First-principles data

1. AgICl2 [C2/m, no. 12]: r2SCAN+rVV10 electron DOS mass m_de 1.2 m_0, N_c at 300 K 3.5e+19 per cm³, energy separation to the next conduction band 3.23 eV, effective mass of a hole (m*_h) 1.1 m_0, m*_DOS,h 1.8 m_0, effective density of states for holes at T = 300 K 6.1e+19 per cm³
2. barium nickel technetium oxide Ba4NiTc2O12 [R-3m, no. 166]: r2SCAN+U electron DOS mass m_de 5.8 m_0, N_c at 300 K 3.5e+20 per cm³, energy difference from the first conduction band to the next with the same spin 0.03 eV, E_CBM(opposite spin) − E_CBM 0.02 eV, effective mass of a hole (m*_h) 2.7 m_0, m*_DOS,h 6.5 m_0
3. erbium beryllium phosphide ErBe3P3 [R-3, no. 148]: r²SCAN electron DOS mass m_de 1.8 m_0, N_c at 300 K 5.8e+19 per cm³, energy separation to the next conduction band 0.47 eV, effective mass of a hole (m*_h) 0.34 m_0, m*_DOS,h 0.60 m_0, effective density of states for holes at T = 300 K 1.2e+19 per cm³
4. α-calcium tetrahydroborate [Fddd, no. 70]: r²SCAN electron DOS mass m_de 0.71 m_0, N_c at 300 K 1.5e+19 per cm³, energy separation to the next conduction band 0.62 eV, effective mass of a hole (m*_h) 1.4 m_0, m*_DOS,h 1.7 m_0, effective density of states for holes at T = 300 K 5.7e+19 per cm³
5. HgGaAlTe4 [I-4]: r2SCAN+rVV10 electron DOS mass m_de 0.53 m_0, N_c at 300 K 9.6e+18 per cm³, energy separation to the next conduction band 0.14 eV, effective mass of a hole (m*_h) 0.61 m_0, m*_DOS,h 1.3 m_0, effective density of states for holes at T = 300 K 3.8e+19 per cm³
6. CdHF [Fmmm, no. 69]: r2SCAN+rVV10 electron DOS mass m_de 0.26 m_0, N_c at 300 K 3.4e+18 per cm³, energy separation to the next conduction band 4.75 eV, effective mass of a hole (m*_h) 0.28 m_0, m*_DOS,h 0.46 m_0, effective density of states for holes at T = 300 K 7.7e+18 per cm³
7. potassium aluminum antimonide KAlSb4 [Pnma, no. 62]: r2SCAN+rVV10 electron DOS mass m_de 0.34 m_0, N_c at 300 K 5.1e+18 per cm³, energy separation to the next conduction band 0.00 eV, effective mass of a hole (m*_h) 0.33 m_0, m*_DOS,h 0.46 m_0, effective density of states for holes at T = 300 K 7.8e+18 per cm³
8. Fr5O6At [C2/m]: r2SCAN+rVV10 electron DOS mass m_de 0.43 m_0, N_c at 300 K 7e+18 per cm³, energy separation to the next conduction band 2.42 eV, effective mass of a hole (m*_h) 6.2 m_0, m*_DOS,h 12 m_0, effective density of states for holes at T = 300 K 1e+21 per cm³
9. TlCaBr3 [Cmcm]: r2SCAN+rVV10 electron DOS mass m_de 0.50 m_0, N_c at 300 K 8.8e+18 per cm³, energy separation to the next conduction band 0.73 eV, effective mass of a hole (m*_h) 2.5 m_0, m*_DOS,h 2.3 m_0, effective density of states for holes at T = 300 K 8.6e+19 per cm³
10. Zn4OF6 [P63mc, no. 186]: r²SCAN electron DOS mass m_de 0.37 m_0, N_c at 300 K 5.7e+18 per cm³, energy separation to the next conduction band 4.02 eV, effective mass of a hole (m*_h) 3.9 m_0, m*_DOS,h 5.6 m_0, effective density of states for holes at T = 300 K 3.3e+20 per cm³
11. calcium lanthanum gold selenide CaLaAuSe3 [Cmcm, no. 63]: r2SCAN+rVV10 electron DOS mass m_de 0.31 m_0, N_c at 300 K 4.3e+18 per cm³, energy separation to the next conduction band 0.26 eV, effective mass of a hole (m*_h) 0.99 m_0, m*_DOS,h 1.1 m_0, effective density of states for holes at T = 300 K 2.9e+19 per cm³
12. RaNiAtO6 [C2]: r2SCAN+U electron DOS mass m_de 2.3 m_0, N_c at 300 K 8.7e+19 per cm³, energy difference from the first conduction band to the next with the same spin 0.59 eV, E_CBM(opposite spin) − E_CBM 0.18 eV, effective mass of a hole (m*_h) 5.0 m_0, m*_DOS,h 3.9 m_0
13. ordered Cs0.5Li0.5F [C2/c, no. 15]: r²SCAN electron DOS mass m_de 0.51 m_0, N_c at 300 K 9e+18 per cm³, energy separation to the next conduction band 0.57 eV, effective mass of a hole (m*_h) 9.5 m_0, m*_DOS,h 17 m_0, effective density of states for holes at T = 300 K 1.8e+21 per cm³
14. HgPdTeO6 [P-31c, no. 163]: r²SCAN electron DOS mass m_de 0.45 m_0, N_c at 300 K 7.6e+18 per cm³, energy separation to the next conduction band 0.64 eV, effective mass of a hole (m*_h) 2.9 m_0, m*_DOS,h 7.6 m_0, effective density of states for holes at T = 300 K 5.3e+20 per cm³
15. rubidium calcium manganese fluoride Rb2CaMnF6 [Fm-3m, no. 225]: r2SCAN+U electron DOS mass m_de 0.31 m_0, N_c at 300 K 4.4e+18 per cm³, energy difference from the first conduction band to the next with the same spin 2.62 eV, E_CBM(opposite spin) − E_CBM 0.30 eV, effective mass of a hole (m*_h) 5.5 m_0, m*_DOS,h 16 m_0
16. rubidium gold hydride Rb5AuH4 [C2/m, no. 12]: r2SCAN+rVV10 electron DOS mass m_de 0.92 m_0, N_c at 300 K 2.2e+19 per cm³, energy separation to the next conduction band 0.77 eV, effective mass of a hole (m*_h) 1.1 m_0, m*_DOS,h 2.6 m_0, effective density of states for holes at T = 300 K 1.1e+20 per cm³
17. ordered Mg0.5Cd0.5O [Pmmn, no. 59]: r²SCAN electron DOS mass m_de 0.26 m_0, N_c at 300 K 3.4e+18 per cm³, energy separation to the next conduction band 3.56 eV, effective mass of a hole (m*_h) 1.3 m_0, m*_DOS,h 4.0 m_0, effective density of states for holes at T = 300 K 2e+20 per cm³
18. thallium copper thorium selenide TlCuThSe3 [Cmcm, no. 63]: r2SCAN+rVV10 electron DOS mass m_de 1.7 m_0, N_c at 300 K 5.5e+19 per cm³, energy separation to the next conduction band 0.00 eV, effective mass of a hole (m*_h) 1.5 m_0, m*_DOS,h 1.7 m_0, effective density of states for holes at T = 300 K 5.6e+19 per cm³
19. PbFCl-type praseodymium oxide chloride: r²SCAN electron DOS mass m_de 0.53 m_0, N_c at 300 K 9.6e+18 per cm³, energy separation to the next conduction band 0.44 eV, effective mass of a hole (m*_h) 2.7 m_0, m*_DOS,h 14 m_0, effective density of states for holes at T = 300 K 1.3e+21 per cm³
20. Cs2MnICl6 [I4/mmm, no. 139]: r2SCAN+U+rVV10 electron DOS mass m_de 1.5 m_0, N_c at 300 K 4.4e+19 per cm³, energy difference from the first conduction band to the next with the same spin 0.90 eV, effective mass of a hole (m*_h) 1.2 m_0, m*_DOS,h 4.9 m_0, effective density of states for holes at T = 300 K 2.7e+20 per cm³
21. C12H11Cl2HgNOS [P-1]: r2SCAN+rVV10 electron DOS mass m_de 2.0 m_0, N_c at 300 K 7.3e+19 per cm³, energy separation to the next conduction band 0.14 eV, effective mass of a hole (m*_h) 28 m_0, m*_DOS,h 12 m_0, effective density of states for holes at T = 300 K 1.1e+21 per cm³
22. Ba4BiSbO [Cmcm, no. 63]: r2SCAN+rVV10 electron DOS mass m_de 0.29 m_0, N_c at 300 K 3.8e+18 per cm³, energy separation to the next conduction band 0.38 eV, effective mass of a hole (m*_h) 0.38 m_0, m*_DOS,h 1.1 m_0, effective density of states for holes at T = 300 K 2.7e+19 per cm³
23. Rb2S3 [Cmc21]: r2SCAN+rVV10 electron DOS mass m_de 0.92 m_0, N_c at 300 K 2.2e+19 per cm³, energy separation to the next conduction band 1.13 eV, effective mass of a hole (m*_h) 4.5 m_0, m*_DOS,h 6.2 m_0, effective density of states for holes at T = 300 K 3.9e+20 per cm³
24. K2CdHfS4 [P2/m]: r²SCAN electron DOS mass m_de 1.6 m_0, N_c at 300 K 5e+19 per cm³, energy separation to the next conduction band 0.95 eV, effective mass of a hole (m*_h) 0.71 m_0, m*_DOS,h 1.1 m_0, effective density of states for holes at T = 300 K 3e+19 per cm³
25. barium indium antimonide Ba5In2Sb6 [Pbam, no. 55]: r2SCAN+rVV10 electron DOS mass m_de 0.71 m_0, N_c at 300 K 1.5e+19 per cm³, energy separation to the next conduction band 0.00 eV, effective mass of a hole (m*_h) 0.42 m_0, m*_DOS,h 0.99 m_0, effective density of states for holes at T = 300 K 2.5e+19 per cm³
26. PrGdZn2As2O2 [P4mm, no. 99]: r²SCAN electron DOS mass m_de 0.33 m_0, N_c at 300 K 4.8e+18 per cm³, energy difference from the first conduction band to the next with the same spin 0.18 eV, effective mass of a hole (m*_h) 0.43 m_0, m*_DOS,h 2.0 m_0, effective density of states for holes at T = 300 K 7.3e+19 per cm³
27. TlSr2NdCu2O7 [Pmm2]: r²SCAN electron DOS mass m_de 2.5 m_0, N_c at 300 K 9.8e+19 per cm³, energy difference from the first conduction band to the next with the same spin 0.00 eV, effective mass of a hole (m*_h) 0.58 m_0, m*_DOS,h 3.1 m_0, effective density of states for holes at T = 300 K 1.4e+20 per cm³
28. lead palladium neptunium oxide PbPdNpO6 [P-31c, no. 163]: r²SCAN electron DOS mass m_de 5.8 m_0, N_c at 300 K 3.5e+20 per cm³, energy difference from the first conduction band to the next with the same spin 0.00 eV, effective mass of a hole (m*_h) 7.1 m_0, m*_DOS,h 6.7 m_0, effective density of states for holes at T = 300 K 4.4e+20 per cm³
29. TlCu(SO4)2 [P-3, no. 147]: r²SCAN electron DOS mass m_de 13 m_0, N_c at 300 K 1.2e+21 per cm³, energy difference from the first conduction band to the next with the same spin 0.00 eV, E_CBM(opposite spin) − E_CBM 4.64 eV, effective mass of a hole (m*_h) 2.4 m_0, m*_DOS,h 2.7 m_0
30. rhombohedral CsGeBr3 [R3m]: r2SCAN+rVV10 electron DOS mass m_de 0.30 m_0, N_c at 300 K 4.2e+18 per cm³, energy separation to the next conduction band 0.08 eV, effective mass of a hole (m*_h) 0.15 m_0, m*_DOS,h 0.14 m_0, effective density of states for holes at T = 300 K 1.3e+18 per cm³
31. potassium copper magnesium selenide KCuMgSe2 [P2/c, no. 13]: r2SCAN+rVV10 electron DOS mass m_de 0.75 m_0, N_c at 300 K 1.6e+19 per cm³, energy separation to the next conduction band 0.15 eV, effective mass of a hole (m*_h) 1.7 m_0, m*_DOS,h 2.7 m_0, effective density of states for holes at T = 300 K 1.1e+20 per cm³
32. RhPBr2 [P3m1, no. 156]: r2SCAN+rVV10 electron DOS mass m_de 0.79 m_0, N_c at 300 K 1.8e+19 per cm³, energy separation to the next conduction band 1.16 eV, effective mass of a hole (m*_h) 1.6 m_0, m*_DOS,h 5.9 m_0, effective density of states for holes at T = 300 K 3.6e+20 per cm³